Calculated properties

Within optB88-vdW, Ga2AlN2P in P3m1 (+0.75% biaxial strain in the (0001) plane) is found to have a near-Fermi-level density of states (DOS, window half-width ≈ 0.4 eV) of 0.063 states/eV per atom.
monoclinic WNbO4 in P2_1/c was studied in PBE, where its near-Fermi-level density of states (DOS, window half-width ≈ 0.4 eV) equals 0.942 states/eV per atom.